Calculated properties

- In3BiS4 (Cc, No. 9), bismuth self-interstitial, in the growth regime where the defect forms most readily: r²SCAN+rVV10 with HSE06 band edges (remark: further charges may be stable) charge-state +3 formation energy (E_F at the VB maximum) -0.56 eV, charge-state +2 formation energy (E_F at the VB maximum) -0.12 eV, charge-state +1 formation energy (E_F at the VB maximum) 0.41 eV, charge-state 0 formation energy (E_F at the VB maximum) 1.60 eV
- chalcopyrite AlGaAs2, antisite arsenic on the gallium sublattice, in the growth regime where the defect forms most readily: r²SCAN with HSE06 band edges (remark: further charges may be stable) charge-state +2 formation energy (E_F at the VB maximum) 0.17 eV, charge-state +1 formation energy (E_F at the VB maximum) 0.58 eV, charge-state 0 formation energy (E_F at the VB maximum) 1.45 eV